First-principles data

When a two-dimensional (2D) nanosheet of Zr2SSe3 (Pmn21) (4-layer stack) is calculated with HSEsol, the theoretical band-gap energy is 0.93 eV. When a neutral In vacancy (V_In) in La3Pt2NiIn3 (P31m) (27-atom supercell) is calculated with DFT (r2SCAN) (remark: doubtful: the average over energy may be far from the value at the Fermi level itself, and can even change the other way), the density of states N(E) averaged over approximately E_F ± 0.4 eV is 0.659 states/eV per atom. When Zn substituting for Ca (Zn_Ca) in calcium monoaluminate (P21/m) (1-in-4 replacement) is calculated with DFT (PBEsol), the theoretical maximum gap around the Fermi energy is 3.824 eV and the theoretical E_gap (HOMO-LUMO) is 3.824 eV. We ran hybrid DFT (HSE06) on potassium neodymium double tungstate (C2/m) and found that its maximum local spin moment is 2.818 μ_B. When a two-dimensional (2D) nanosheet of PbMnBr4 (P2/m) (3-layer stack) is calculated with HISS, the maximum local spin moment is 4.717 μ_B. When neutral B in an interstitial position (B_i) in Ta4AlSi (P4/mcc) (24-atom simulation cell, with respect to the elemental phases) is calculated with DFT (PBEsol), the defect formation enthalpy ΔH_f is 0.74 eV. We ran BEEF-vdW on Pt4Bi3SbSe4 (Cm) and found that its PtSbSe–PtBiSe mixing energy (Pmn21 endmembers as reference) is -2.473 meV per atom. When lanthanum orthoantimonate (001) (C2/c) (10.2 Å thick film) is calculated with HLE16, the E_vac − E_VBM is 7.43 eV. We ran hybrid DFT (HSE06) on the (101) surface of MoSi2-type Ti2Pd (I4/mmm) (5.9 Å film) and found that its workfunction is 3.46 eV. We ran DFT (LDA) on a two-dimensional (2D) nanosheet of TaGeTe4 and found that its workfunction is 4.70 eV. When a neutral P-on-Fe antisite in Nb4FeP (P4/mcc) (24-atom cell, from the pure elements) is calculated with AM05 (remark: doubtful: it includes the strain energy of another functional's geometry), the defect formation enthalpy ΔH_f is -2.93 eV. When RbAuS2 (100) (Cmcm) (11.4 Å thick film) is calculated with hybrid DFT (HSE06), the mean nearest-neighbour distance is 2.577 Å, the extent of the slab's atomic coordinates along the surface normal is 8.448 Å and the minimum distance between any two atoms is 2.338 Å.